Computed values

PtInBi [F-43m] | DFT-r2SCAN | Drude plasma frequency 5.88 eV | root-mean-square Fermi velocity 9.63 ×10⁵ m/s | figure of merit ρ0λ 14.0 ×10⁻¹⁶ Ω m²
CaSc3In4 intermetallic [R-3m] | DFT-r2SCAN | Drude plasma frequency 3.22 eV | root-mean-square Fermi velocity 3.62 ×10⁵ m/s | figure of merit ρ0λ 19.7 ×10⁻¹⁶ Ω m² | minimum plasma energy ħω_p 3.17 eV | maximum plasma frequency 3.32 eV | resistivity × MFP along the best axis 18.7 ×10⁻¹⁶ Ω m²
NbMn4P2 (niobium manganese phosphide) [P4_2/mnm] | DFT-r2SCAN | Drude plasma frequency 2.31 eV | root-mean-square Fermi velocity 2.15 ×10⁵ m/s | figure of merit ρ0λ 21.7 ×10⁻¹⁶ Ω m² | minimum plasma energy ħω_p 1.97 eV | maximum plasma frequency 2.46 eV | resistivity × MFP along the best axis 19.6 ×10⁻¹⁶ Ω m²
CaZrNi10 intermetallic [Pmmm] | DFT-r2SCAN | Drude plasma frequency 3.88 eV | root-mean-square Fermi velocity 3.13 ×10⁵ m/s | figure of merit ρ0λ 11.7 ×10⁻¹⁶ Ω m² | minimum plasma energy ħω_p 3.35 eV | maximum plasma frequency 4.41 eV | resistivity × MFP along the best axis 8.98 ×10⁻¹⁶ Ω m²
LaPdCuSb2 [P4/nmm] | DFT-r2SCAN | Drude plasma frequency 4.05 eV | root-mean-square Fermi velocity 5.44 ×10⁵ m/s | figure of merit ρ0λ 18.8 ×10⁻¹⁶ Ω m² | minimum plasma energy ħω_p 2.95 eV | maximum plasma frequency 4.51 eV | resistivity × MFP along the best axis 15.9 ×10⁻¹⁶ Ω m²
La2Ga3Ge (lanthanum gallium germanide) [Fmmm] | DFT-r2SCAN | Drude plasma frequency 3.36 eV | root-mean-square Fermi velocity 5.30 ×10⁵ m/s | figure of merit ρ0λ 24.0 ×10⁻¹⁶ Ω m² | minimum plasma energy ħω_p 2.92 eV | maximum plasma frequency 3.58 eV | resistivity × MFP along the best axis 21.1 ×10⁻¹⁶ Ω m²
Cr3O5 (chromium oxide) [C2/c] | r²SCAN+U | Drude plasma frequency 0.70 eV | root-mean-square Fermi velocity 1.30 ×10⁵ m/s | figure of merit ρ0λ 144 ×10⁻¹⁶ Ω m² | minimum plasma energy ħω_p 0.29 eV | maximum plasma frequency 1.09 eV | resistivity × MFP along the best axis 61.5 ×10⁻¹⁶ Ω m²
GdPdSn [Pnma] | DFT-r2SCAN | Drude plasma frequency 2.72 eV | root-mean-square Fermi velocity 3.59 ×10⁵ m/s | figure of merit ρ0λ 26.0 ×10⁻¹⁶ Ω m² | minimum plasma energy ħω_p 2.63 eV | maximum plasma frequency 2.79 eV | resistivity × MFP along the best axis 23.0 ×10⁻¹⁶ Ω m²